Simulation summary

V_O + H + F complex near the a-SiO₂/a-InGaZnO₄ interface, d_int = 1.2 Å (in a-InGaZnO₄, from interface #2) / TASK (remark: one site in one model; a metastable level in HSE06; the same calculation in HSE06 missed its lab check) / ε(+1/0) − E_VBM, a-InGaZnO₄: 1.08 eV
interstitial-type N defect near the boundary of non-crystalline Al₂O₃ on non-crystalline InGaZnO₄, 1.1 Å into the amorphous InGaZnO4 from interface 1, bonded to 1 Ga + 2 O at charge +3, bonded to 1 Al + 1 Ga + 1 O + 1 Zn at charge -1 / HSE06 hybrid DFT (remark: one site in one model; one charge is only metastable; the glass itself may hold the carrier; this method missed its lab check) / ε(0/-1) − E_VBM, a-InGaZnO₄: 2.63 eV / thermodynamic transition level (0/-1), energy below the conduction band minimum of amorphous InGaZnO₄: 0.00 eV / ε(0/-1) − E_VBM, a-Al₂O₃: 2.23 eV / thermodynamic transition level (0/-1), energy below the conduction band minimum of amorphous Al₂O₃: 3.21 eV